[PBEsol] bare buckled-dimer Si(100)-p(2×2) surface, band of the antisymmetric C-H stretch of CH3 bonded to Si (6 modes per cell) at the reacting site after the step SiMe3Cl → SiMe3* + Cl*, simulation cell of 1.2 nm² (remark: not checked against measurements; the product may have lower forms; rough, from few k-points): in-plane IR intensity per cell (x + y) = 14 km/mol
[PBEsol] amorphous SiO2 surface model (OH coverage = 4.1 nm⁻²), band of the Si-O stretch of O bonded to Hf and Si (mixed with the antisymmetric Hf-O stretch of O bonded to Hf and Si; Si-O stretch of OH bonded to Si; the lower in wavenumber of 2 such; one mode per cell) at the reacting site after the step O-H* + O-HfCl3* → (O)2HfCl2* + HCl (earlier: HfCl4 binds at O-H and loses Cl as HCl), simulation cell of 1.5 nm² (remark: not checked against measurements; one small patch, and a learned potential made the glass; the product may have lower forms): IR intensity per cell with the field normal to the surface = 3.8 km/mol
[PBEsol] bare (0001) surface of β-Si3N4, band of the symmetric C-H stretch of CH3 bonded to N (3 modes per cell) at the reacting site after the step Hf(NEtMe)4 → Hf(NEtMe)3* + NEtMe*, simulation cell of 1.5 nm² (remark: not checked against measurements; the product may have lower forms): IR intensity per cell with the field normal to the surface = 63 km/mol